c-Si, substitutional In atom (In_{Si}), charge -1 by r2SCAN meta-GGA -> on-site force constant of In (in any direction) 11.0 eV/Å²
α-Al2O3 (R-3c), In on Al's site, charge -2, In relaxed off the site by r2SCAN meta-GGA -> on-site force constant of In (softest direction) 8.2 eV/Å², on-site force constant of In (intermediate direction) 18.9 eV/Å², on-site force constant of In (stiffest direction) 18.9 eV/Å²